- monoclinic NbRb2Br2I4 (C2/m), +1.5% uniaxial strain along [100], other dimensions held: PBEsol+DMFT largest long-lived d-shell local moment in the paramagnetic state 0.983 μB, maximum equal-time d-shell moment 1.721 μB
- NiCo6Pt (P-6m2): DFT (LDA) compression modulus 270 GPa
- NaZnPbSb (F-43m): DFT-r2SCAN density ρ 6.394 g/cm³, avg. NN distance r_NN 3.277 angstrom, lattice constant a 7.568 angstrom, mean distance d_avg of the 8 nearest atoms from the Zn site 3.277 angstrom
- triclinic Ta6VZr3Si8 (P1): DFT-r2SCAN (remark: doubtful) atomic volume 16.3 Å³/atom
- HfZrCo2Zn2 (Amm2), +4.5% shear strain between [010] and [100]: DFT-r2SCAN N(E) within ~0.2 eV of E_F 0.524 states/eV per atom, strain energy 10.52 meV/atom, shear stress σ_s 5.033 GPa
- tetragonal Ag5ZrSc4 (P4/mmm): r²SCAN+SOC formation energy per atom -0.22 eV atom⁻¹
- monoclinic Y4AsP2Se (P2/m): DFT-r2SCAN θ_D from elastic constants 399.8 K
- K2LiScBr6 (P4/mcc): DFT-r2SCAN atomic volume 29.9 Å³/atom
- monoclinic Al2SeS (P21/m), on the lattice of Ga2SeS: MS-PBEl (remark: doubtful) average electron effective mass 0.43 m0
- monoclinic Al2PtCo (P21): WC N(E) within ~0.2 eV of E_F 0.685 states/eV per atom, spin polarization near the Fermi level -16.84 %, maximum spin magnetic moment on a single atom 0.468 μB
- orthorhombic NbCa3N3 (Cmcm): DFT-r2SCAN lowest zone-centre optic mode frequency (negative when imaginary) 36.93 cm^-1
- tetragonal Mn2WGe (P4/mmm), +0.75% biaxial strain in the (001) plane: WC N(E) within ~0.2 eV of E_F 0.437 states/eV per atom, Fermi-surface average of v_F 3.376 10⁵ m/s
- hexagonal copper carbodiimide (CuCN2) (P63/mmc): LAK N(E) within ~0.2 eV of E_F 0.703 states/eV per atom
- monoclinic potassium cyanide (KCN) (Cc), at 1.5 GPa: DD-PBE0 calculated lowest direct bandgap 9.625 eV, median optical excitation energy 15.40 eV
- hexagonal Al3Ru (P63/mmc): DFT-HSE06 N(E) within ~0.2 eV of E_F 0.203 states/eV per atom
- orthorhombic CoCr (Pnma): mBEEF calculated band-gap energy 0.00 eV